{"formula": "tetragonal Rb2TeCl4I2", "sg": "I4/m, No. 87", "xc": "DFT (PBEsol)", "effective mass of electrons [m₀]": 0.56}
{"formula": "triclinic Cd6S2Te3Se", "sg": "P1, No. 1", "xc": "HISS", "effective mass of electrons [m₀]": 0.13}
{"formula": "orthorhombic ordered Rb0.5K0.5BrF", "sg": "Cmcm, No. 63", "xc": "r2SCAN+D3(BJ)-ATM", "effective mass of electrons [m₀]": 1.22}
{"formula": "monoclinic ordered AgGaS1.5Te0.5", "sg": "C2, No. 5", "xc": "EV93", "effective mass of electrons [m₀]": 0.18}
{"formula": "tetragonal AuK5O2Te", "sg": "P4/mmm, No. 123", "xc": "HSE03+SOC", "effective mass of electrons [m₀]": 0.88}
{"formula": "KLaGeF6", "sg": "P3", "xc": "HSE06 hybrid DFT", "effective mass of electrons [m₀]": 1.17}
{"formula": "trigonal SnZr2SSe5", "sg": "P3m1, No. 156", "xc": "GAM", "effective mass of electrons [m₀]": 0.49}
{"formula": "BaSr3Au2O4I2", "sg": "Cm", "xc": "DFT (PBEsol)", "remark": "doubtful", "effective mass of electrons [m₀]": 0.59}
{"formula": "monoclinic SnHfS4", "sg": "C2/c, No. 15", "xc": "rev-vdW-DF2", "effective mass of electrons [m₀]": 0.68}
{"formula": "orthorhombic OsTeSe", "sg": "Pmn2_1, No. 31", "xc": "DFT (PBEsol)", "effective mass of electrons [m₀]": 0.42}
{"formula": "Cu2ThBr6", "sg": "P-31m", "xc": "optB88-vdW", "effective mass of electrons [m₀]": 0.39}
{"formula": "rhombohedral B2PN", "sg": "R3m, No. 160", "xc": "TASK", "effective mass of electrons [m₀]": 0.38}
{"formula": "NaYRuH6", "sg": "F-43m", "xc": "r2SCAN meta-GGA", "effective mass of electrons [m₀]": 0.66}
{"formula": "rhombohedral Ga6InP7", "sg": "R3m, No. 160", "xc": "PBEsol+D3", "effective mass of electrons [m₀]": 0.20}
{"formula": "monoclinic SrAuNaSe2", "sg": "P2/c, No. 13", "xc": "AM05", "effective mass of electrons [m₀]": 0.36}
{"formula": "trigonal Zn5BeSe6", "sg": "P3m1, No. 156", "xc": "DFT (PBEsol)", "effective mass of electrons [m₀]": 0.12}
{"formula": "tetragonal TlHI2", "sg": "I4/mcm, No. 140", "xc": "r2SCAN meta-GGA", "effective mass of electrons [m₀]": 0.28}
{"formula": "rhombohedral Pb2AlNaO6", "sg": "R3, No. 146", "xc": "r2SCAN meta-GGA", "effective mass of electrons [m₀]": 0.28}
{"formula": "BaCaBiBr", "sg": "R-3m", "xc": "DFT (PBEsol)", "effective mass of electrons [m₀]": 0.64}
{"formula": "monoclinic TaLuSe4", "sg": "P2/c, No. 13", "xc": "r2SCAN meta-GGA", "effective mass of electrons [m₀]": 1.22}
{"formula": "monoclinic Sr3NF3", "sg": "P2_1/m, No. 11", "xc": "GLLB-SC", "effective mass of electrons [m₀]": 0.49}
{"formula": "orthorhombic caesium nitrite", "sg": "Imm2, No. 44", "xc": "mBJ", "remark": "doubtful", "effective mass of electrons [m₀]": 5.73}
{"formula": "RaTiO3", "sg": "Pm-3m", "xc": "r2SCAN meta-GGA", "remark": "doubtful", "effective mass of electrons [m₀]": 0.68}
{"formula": "trigonal Al5GaPAs5", "sg": "P3m1, No. 156", "xc": "MGGAC", "effective mass of electrons [m₀]": 0.36}
{"formula": "monoclinic Sr3Ba3Se2Te4", "sg": "C2, No. 5", "xc": "DFT (PBEsol)", "remark": "doubtful", "effective mass of electrons [m₀]": 0.37}
{"formula": "tetragonal RhCs2F5", "sg": "P4/mmm, No. 123", "xc": "HSE06 hybrid DFT", "remark": "doubtful", "effective mass of electrons [m₀]": 0.73}
{"formula": "Cs2Ge2TeSeS4", "sg": "P1", "xc": "DFT (PBEsol)", "remark": "doubtful", "effective mass of electrons [m₀]": 0.67}
{"formula": "Lu2YBiO6", "sg": "R3", "xc": "HSE06 hybrid DFT", "effective mass of electrons [m₀]": 1.09}
{"formula": "Sr2Ca4Te5Se", "sg": "C2/m", "xc": "MS0", "remark": "doubtful", "effective mass of electrons [m₀]": 0.38}
{"formula": "tetragonal Sr2SeF2", "sg": "I4/mmm, No. 139", "xc": "r2SCAN meta-GGA", "effective mass of electrons [m₀]": 0.63}
{"formula": "trigonal Be6TeO5", "sg": "P31m, No. 157", "xc": "DFT (PBEsol)", "effective mass of electrons [m₀]": 0.65}
{"formula": "rhombohedral Al2YSc2N5", "sg": "R-3m, No. 166", "xc": "r2SCAN meta-GGA", "effective mass of electrons [m₀]": 0.34}